Simulation summary

At the r2SCAN-L level, Ca2LaAg2Al7 [R-3m, No. 166] (remark: doubtful: it includes the strain energy of another functional's geometry) shows an alloy formation enthalpy from the R-3m parent compounds Ca3Ag2Al7 and La3Ag2Al7 of -1.210 meV per atom.